{"formula": "a Ge dangling bond (backed by three Ge) near the interface of HfO2 on Ge(001)", "case": "0.7 Å into the Ge from interface 2, the lower (001) face of Ge against HfO2, total charge 0, reaction: Ge-H + HF → Ge-F + H2", "xc": "HISS", "remark": "one path at one site in one model; an end point may not be fully relaxed; more than one step, with one saddle converged; the path dips below its start; HSE06 and r2SCAN have different tops; not checked against measurements", "forward energy barrier [eV]": 1.10}
{"formula": "an N dangling bond (backed by two Al and one Ga) near the interface of SiO2 on the polar faces of Al0.25Ga0.75N", "case": "0.8 Å into the Al0.25Ga0.75N from interface 2, the N face, (000-1), of Al0.25Ga0.75N against SiO2, total charge 0, reaction: N-H → bare N + H on a nearby anion", "xc": "HSE06", "remark": "one path at one site in one model; not checked against measurements", "forward energy barrier [eV]": 1.12}
{"formula": "regular near-interface Si-N bond for nitrided SiO2 on polar-face 4H-SiC", "case": "0.3 Å into the amorphous SiO2 from interface 1, the Si face, (0001), of 4H-SiC against nitrided SiO2, total charge 0, reaction: among the atoms of Si-N + HCl, a step that breaks Si-C and Cl-H and forms Si-Cl, Si-C and N-H", "xc": "r2SCAN", "remark": "one path at one site in one model; a more direct path may be much lower; more than one step, with one saddle converged; the reactants have a lower arrangement; not checked against measurements", "forward energy barrier [eV]": 0.36}
{"formula": "O vacancy near the GeO2/Ge(001) interface (model 2)", "case": "1.5 Å into the Ge from interface 1, total charge 0, reaction: Ge-Ge + H2O → Ge-OH + H-Ge", "xc": "r2SCAN+rVV10", "remark": "one path at one site in one model; not checked against measurements", "forward energy barrier [eV]": 2.12}
{"formula": "regular O site near the HfO2/Si(001) interface", "case": "0.3 Å into the amorphous HfO2 from interface 1, the upper (001) face of Si against HfO2, total charge +1, reaction: H in a bond of the channel → H on the interface's O", "xc": "r2SCAN", "remark": "one path at one site in one model; more than one step, with one saddle converged; not checked against measurements", "forward energy barrier [eV]": 1.85, "reverse activation energy [eV]": 1.14}
{"formula": "near-interfacial V_O in model 2 of an amorphous HfO2/SiO2 bilayer, both layers amorphous", "case": "0.6 Å into the amorphous SiO2 from interface 1, total charge 0, reaction: the O vacancy + H2 → 2 H on its cations", "xc": "HSE06", "remark": "one path at one site in one model; the bonds that change differ from those named; not checked against measurements", "forward energy barrier [eV]": 2.20, "reverse activation energy [eV]": 2.57, "energy change of the reaction (products minus reactants) [eV]": -0.37}
{"formula": "SiO2 on Si(001), model 2", "case": "Si dangling bond (backed by three Si, a centre of the Pb family) near the interface, 1.2 Å into the Si from interface 2, total charge 0, reaction: Si-H + NH3 → Si-NH2 + H2", "xc": "r2SCAN+rVV10", "remark": "one path at one site in one model; the bonds that change differ from those named; not checked against measurements", "forward energy barrier [eV]": 1.99}
{"formula": "an O vacancy near the interface of HfO2/SiO2 on Si(110)", "case": "0.4 Å into the amorphous SiO2 from interface 3, the second interface of SiO2 with HfO2, total charge 0, reaction: Si-Si + H2 → Si-H + H-Si", "xc": "HSE06", "remark": "one path at one site in one model; the reactants have a lower arrangement; not checked against measurements", "forward energy barrier [eV]": 2.28, "energy change of the reaction (products minus reactants) [eV]": -0.25}